Computed values

an O vacancy with added 2 H near the interface of amorphous HfO2 on amorphous InGaZn4O7, 2.7 Å into the amorphous InGaZn4O7 from interface 1 by r2SCAN (remark: one site in one model; includes a wider rearrangement of the stack; a lower structure may be missing; the passivant doesn't stay bonded at the defect; binding against interstitial H probably comes from the glass's unlike sites, not an attraction; not checked against measurements) -> H binding energy, positive when bound, referenced to 2 separate H_i 5.8 Å into a-InGaZn₄O₇, EF at mid-gap of a-InGaZn₄O₇ 1.08 eV